DFT results

* aqueous conversion of [Ce(C2H6O7P2)(H2O)6]⁺ (capped square antiprismatic, doublet, ligand bound by 1 alcohol OH and 2 phosphoryl O, protonated at coordinated alcohol O and phosphoryl O ×2) to [Ce(C2H6O7P2)(H2O)5]⁺ (capped trigonal prismatic, doublet, ligand bound by 2 phosphoryl O, protonated at alcohol O and phosphoryl O ×2), balanced by liquid water; ligand, in any protonation state: 1-hydroxyethane-1,1-diphosphonate: ωB97M-V/SMD//B3LYP-D4 with no outer waters (remark: not checked against measurements) ΔG° at 25 °C 2.4 kJ mol⁻¹